Simulation summary

According to DFT (r2SCAN), TiVW (Imma, #74) has a ⟨q_Bader⟩(Ti) of 1.29 e, a ⟨q_Bader⟩(V) of 0.19 e and a ⟨q_Bader⟩(W) of -1.47 e.